Crystal  Case  Functional  Remark  ¹⁷O C_Q [MHz]
a-InGaZnO4 at a low density of 5.53 g/cm³  O atom (bonded to 2 In and 1 Ga; 2.95 Å from the defect) at interstitial H (charge +1; as a hydroxyl; nearest metals Zn at 2.3 Å, Ga at 2.5 Å, In at 2.6 Å, Zn at 2.8 Å and In at 2.9 Å)  HSE06 on r²SCAN geometries  such values missed their lab check; a learned potential made the glass  4.88